compound; space group; theory; result
Ti3Rh5; Pbam, No. 55; r²SCAN; "electrons per atom (filled shells, Ti 3d) 2.7; band centre from the Fermi level (filled shells, Ti 3d) -2.77 eV; electrons per atom (filled shells, Rh 4d) 8.3; band centre from the Fermi level (filled shells, Rh 4d) -3.03 eV"
YPtCuIn; F-43m; r²SCAN; "electrons per atom (filled shells, In 5s) 1.2; band centre from the Fermi level (filled shells, In 5s) -6.19 eV; electrons per atom (filled shells, In 5p) 2.4; band centre from the Fermi level (filled shells, In 5p) -3.00 eV"
HfTa2N4; Cmcm, No. 63; r²SCAN; "electrons per atom (filled shells, Hf 5d) 2.0; band centre from the Fermi level (filled shells, Hf 5d) -5.52 eV; electrons per atom (filled shells, Ta 5d) 2.9; band centre from the Fermi level (filled shells, Ta 5d) -5.30 eV; electrons per atom (filled shells, N 2p) 4.2; band centre from the Fermi level (filled shells, N 2p) -5.42 eV"
C12H7Cl2NO6; Pc, No. 7; r2SCAN+rVV10; "electrons per atom (filled shells, C 2p) 2.3; band centre from the valence band top (filled shells, C 2p) -5.96 eV; electrons per atom (filled shells, H 1s) 0.5; band centre from the valence band top (filled shells, H 1s) -7.22 eV; electrons per atom (filled shells, O 2p) 4.6; band centre from the valence band top (filled shells, O 2p) -4.49 eV"
CuZnPdF6; C2/c, No. 15; r2SCAN+U; "electrons per atom (filled shells, Cu 3d) 9.1; band centre from the valence band top (filled shells, Cu 3d) -3.78 eV; electrons per atom (filled shells, Zn 3d) 10; band centre from the valence band top (filled shells, Zn 3d) -4.32 eV; electrons per atom (filled shells, Pd 4d) 8.3; band centre from the valence band top (filled shells, Pd 4d) -1.84 eV"
AgAuZn6; P-6m2, No. 187; r²SCAN; "electrons per atom (filled shells, Ag 4d) 9.8; band centre from the Fermi level (filled shells, Ag 4d) -5.65 eV; electrons per atom (filled shells, Au 5d) 9.8; band centre from the Fermi level (filled shells, Au 5d) -5.42 eV; electrons per atom (filled shells, Zn 3d) 10; band centre from the Fermi level (filled shells, Zn 3d) -7.95 eV"
Ti8AlGe2; C2/m, No. 12; r²SCAN; "electrons per atom (filled shells, Ti 3d) 2.9; band centre from the Fermi level (filled shells, Ti 3d) -1.34 eV; electrons per atom (filled shells, Al 3p) 2.7; band centre from the Fermi level (filled shells, Al 3p) -2.27 eV; electrons per atom (filled shells, Ge 4s) 1.4; band centre from the Fermi level (filled shells, Ge 4s) -9.27 eV"
Cs4Cd2PbSn; Amm2, No. 38; r²SCAN; "electrons per atom (filled shells, Pb 6p) 3.9; band centre from the valence band top (filled shells, Pb 6p) -0.93 eV; electrons per atom (filled shells, Sn 5s) 1.7; band centre from the valence band top (filled shells, Sn 5s) -6.27 eV; electrons per atom (filled shells, Sn 5p) 3.9; band centre from the valence band top (filled shells, Sn 5p) -0.98 eV"
ScPt; Cmcm, No. 63; r²SCAN; "electrons per atom (filled shells, Sc 3d) 1.8; band centre from the Fermi level (filled shells, Sc 3d) -2.75 eV; electrons per atom (filled shells, Pt 5d) 9.0; band centre from the Fermi level (filled shells, Pt 5d) -3.70 eV"
LaY2Pt2AgIn3; Amm2; r²SCAN; "electrons per atom (filled shells, In 5p) 2.3; band centre from the Fermi level (filled shells, In 5p) -2.46 eV"
RbK(OH)Cl; P2_1/m, No. 11; r²SCAN; "electrons per atom (filled shells, H 1s) 0.3; band centre from the valence band top (filled shells, H 1s) -3.77 eV; electrons per atom (filled shells, Cl 3p) 5.8; band centre from the valence band top (filled shells, Cl 3p) -1.55 eV"
CaLa15Y4; P4/mmm, No. 123; r²SCAN; "electrons per atom (filled shells, La 5d) 2.3; band centre from the Fermi level (filled shells, La 5d) -0.96 eV; electrons per atom (filled shells, La 4f) 0.1; band centre from the Fermi level (filled shells, La 4f) -0.67 eV; electrons per atom (filled shells, Y 4d) 1.8; band centre from the Fermi level (filled shells, Y 4d) -0.88 eV"
Y2Fe2Co15; R-3m; r²SCAN; "electrons per atom (filled shells, Y 4d) 2.4; band centre from the Fermi level (filled shells, Y 4d) -2.76 eV; electrons per atom (filled shells, Fe 3d) 6.7; band centre from the Fermi level (filled shells, Fe 3d) -3.07 eV; electrons per atom (filled shells, Co 3d) 7.8; band centre from the Fermi level (filled shells, Co 3d) -2.84 eV"
Pt2AuGa4; C2/m, No. 12; r²SCAN; "electrons per atom (filled shells, Pt 5d) 8.9; band centre from the Fermi level (filled shells, Pt 5d) -3.92 eV; electrons per atom (filled shells, Au 5d) 9.5; band centre from the Fermi level (filled shells, Au 5d) -5.11 eV; electrons per atom (filled shells, Ga 4s) 1.2; band centre from the Fermi level (filled shells, Ga 4s) -6.62 eV"
Pd8InSb2; C2/m; r²SCAN; "electrons per atom (filled shells, Pd 4d) 9.4; band centre from the Fermi level (filled shells, Pd 4d) -2.81 eV; electrons per atom (filled shells, In 5s) 1.1; band centre from the Fermi level (filled shells, In 5s) -6.26 eV; electrons per atom (filled shells, In 5p) 2.0; band centre from the Fermi level (filled shells, In 5p) -3.38 eV"
Sc3Rh3GeAs2; P-62m; r²SCAN; "electrons per atom (filled shells, Ge 4p) 3.0; band centre from the Fermi level (filled shells, Ge 4p) -4.09 eV; electrons per atom (filled shells, As 4s) 1.5; band centre from the Fermi level (filled shells, As 4s) -12.23 eV; electrons per atom (filled shells, As 4p) 3.9; band centre from the Fermi level (filled shells, As 4p) -4.32 eV"